formula & symmetry & system & functional & remark & result \\
\hline
Zr2PtPdCu2In2 & P-4m2 & neutral In-on-Pd antisite, 32-atom cell & HSE12 & - & N(E) within ~0.4 eV of E$_F$ 0.183 states/eV per atom \\
Ir$_3$RuO$_8$ & Immm & - & DFT-r2SCAN & - & B$_0$ 296 GPa \\
CaHOF & Pmn21 & (010) surface, 11.1 Å film & DFT-HSE06 & - & slab thickness between the outermost nuclei 9.829 angstrom; min. internuclear distance 0.967 angstrom \\
(110) FrZnI$_3$ surface & Cmc2$_1$ & t$_{film}$ = 14.5 Å & HSEsol & - & IP 6.27 eV \\
MgCd$_2$SSe$_2$ & Cmc2$_1$ & - & DFT-HSE06 & - & calculated direct band gap 2.404 eV \\
hexagonal delafossite YCuO$_2$ & - & titanium-on-yttrium substitution, site fraction 1/8 & DFT-PBEsol & - & M$_{tot}$ per cell 1 Bohr magnetons; highest spin moment of any atom 0.676 Bohr magnetons \\
Nb4Rh & R-3m & - & DFT-PBEsol & - & elastic constant C$_{33}$ 305.1 GPa; elastic constant C$_{44}$ 81.83 GPa; Poisson's ratio (Voigt–Reuss–Hill average) 0.341; longitudinal wave speed c$_L$ in a polycrystal 5.675 km s⁻¹; polycrystalline transverse sound velocity 2.787 km s⁻¹; Debye temperature derived from elastic moduli 365.0 K \\
(110) GaAlNAs surface & P222$_1$ & t$_{film}$ = 7.1 Å & DFT-r2SCAN & - & IP 5.12 eV \\
Hf3TiSe4Te4 & P3m1 & neutral Ti-on-Te antisite (site 2 of 4), 36-atom cell & r²SCAN+D3(BJ) & - & N(E) within ~0.4 eV of E$_F$ 0.446 states/eV per atom \\
MgP2H10O10 & P-1 & Ge substituting for P, 1 in 4 & r²SCAN+D3(BJ) & - & M$_{tot}$ per cell 1 Bohr magnetons; highest spin moment of any atom 0.105 Bohr magnetons \\
(110) Ti$_3$Te$_4$ surface & C2/m & t$_{film}$ = 10.7 Å & MVS & - & calculated band gap E$_g$ 0.00 eV \\
ordered Cs$_{0.5}$Rb$_{0.5}$MnBr$_3$ & P$\bar{6}$m2 & - & WC & not the ground state & highest spin moment of any atom 4.467 Bohr magnetons; mixing energy relative to CsMnBr$_3$ and RbMnBr$_3$ in the P63/mmc structure 0.555 meV atom⁻¹ \\